Simulation summary

Within r2SCAN on HSE06 geometries, a gold-for-magnesium substitution (AuMg) in rock salt magnesia (charge +2, spin 1/2, about D4h symmetry, nucleus: Mg with 6 O at 2.05 to 2.18 Å, 3.04 Å from the atom with the most spin, mean of 8 alike) (remark: the isotropic part lacks core polarization) is found to have a ²⁵Mg Fermi contact term a_iso of 0.72 MHz and an anisotropic ²⁵Mg hyperfine coupling constant b (A∥ = a + 2b) of -0.09 MHz.